Calculated properties

monoclinic Bi5Ru3 (P2_1/m) | r²SCAN+rVV10 | largest atomic moment: 0.78 μB | magnetisation: 0.00 T | size of the spin polarisation at Fermi level: 0.00 % | lead of parallel spins over the best other order: -5 meV per magnetic atom